Simulation summary

compound; symmetry; case; functional; remark; result
ruthenium thermal ALD on the Ru(10-15) surface by alternating Ru(Me-amd)2(CO)2 and Si2H6 pulses; -; doses: 10 Pa for 2 s then 100 Pa for 10 s, with 5 s purges, Me-amd: N,N'-dimethylacetamidinate; a mean-field microkinetic model on rev-vdW-DF2 (worse than guessing on published processes); "this model missed its lab check; every site acts as a step edge in the model; the precursor already loosens a ligand as it lands; the model has no sink for the precursor's carbon, so any that stays limits growth; saturation is unsure, as dense layers rebuild the surface; no growth of Ru, with solid Si3N4 favoured; that may be false, as this functional puts deposition too far uphill; not yet steady"; net Ru growth per cycle (100 °C) 0.14 atoms/nm²
ZrSi2; Cmcm, no. 63; one B atom captured by the Si monovacancy, the lowest of the inequivalent Si sites, B next to 2 Si, including the vacancy's formation, B taken from α-rhombohedral B, removed Si referred to the pure element; RPBE on rescaled r²SCAN geometries; not checked against measurements; solution energy (without zero-point energy) 0.39 eV